{"formula": "Ru-Zn compound Ru3Zn", "sg": "P-6m2", "case": "ε_biax = +2% in the (10-10) plane, all other strains zero", "xc": "DFT-r2SCAN", "average nearest-neighbor distance [angstrom]": 2.641, "minimum first-shell distance around Zn [angstrom]": 2.727, "longest Zn–X distance (X = first-shell neighbor) [angstrom]": 2.768}
{"formula": "gold palladium antimonide AuPdSb", "sg": "P2_13", "xc": "DFT-r2SCAN", "heat of formation [eV atom⁻¹]": -0.18}
{"formula": "zirconium ruthenium silicide ZrRu2Si2", "sg": "I4/mmm", "xc": "DFT-PBEsol", "heat of formation [eV atom⁻¹]": -0.81}
{"formula": "barium rhodium silicide BaRh2Si", "sg": "R-3m", "xc": "DFT-r2SCAN", "basal-plane resistivity scaling figure of merit (ρ_0λ) [10⁻¹⁶ Ω m²]": 17.34, "ρ × λ parallel to the c axis [10⁻¹⁶ Ω m²]": 30.72}